DFT results

crystal; space group; case; method; average outward breathing displacement of the defect's nearest neighbours [angstrom]; largest displacement magnitude among host-lattice atoms [angstrom]
C1 Hf1 N1 Nb1; R3m; neutral C antisite on the N site (CN), 28 atoms per supercell; DFT (PBE); -0.031; 0.048
Li2 Nb1 O6 Ta1; R3; neutral Li antisite on the Ta site (LiTa), 40 atoms per supercell; DFT (PBEsol); 0.078; 0.241
Si1 Sn1; R-3m; neutral vacant Sn site (VSn) (next to 3 Si and 1 Sn), 32 atoms per supercell; DFT (PBEsol); -0.311; 0.347
Bi1 S1 Sb1 Te2; P1; neutral vacant Bi site (VBi) (next to 3 S and 3 Te), 30 atoms per supercell; PBE+D3(BJ); 0.017; 0.491
cubic CsO4Cl; -; neutral vacant O site (VO), 24 atoms per supercell; DFT (PBE); -0.545; 0.545
As1 Ga6 N3 P2; P1; neutral vacant Ga site (VGa) (site 5 of 6), 24 atoms per supercell; DFT (PBEsol); -0.083; 1.986
Al1 As1 Ga2 P2; P3m1; neutral Al antisite on the Ga site (AlGa) (next to 3 As and 1 P), 24 atoms per supercell; DFT (PBEsol); 0.003; 0.011
Bi2 Ge1 Sb2 Te7; P3m1; neutral Sb antisite on the Bi site (SbBi) (site 1 of 2), 36 atoms per supercell; rev-vdW-DF2; -0.050; 0.068